Within DFT-PBEsol, the band of the Si-O stretch of OH bonded to Si (mixed with the motion of the slab's own bonds; the higher in wavenumber of 2 such; 2 modes per cell) at the reacting site after the step O-H* + SiMe3(NC4H8) → O-SiMe2(NC4H8)* + CH4 on (101) surface of α-cristobalite SiO2 with 4.9 Q³ silanols/nm² (1.6 nm² cell) (remark: not checked against measurements; the product may have lower forms; rough, from few k-points) is found to have an infrared intensity (per cell, summed over both in-plane directions) of 180 km/mol.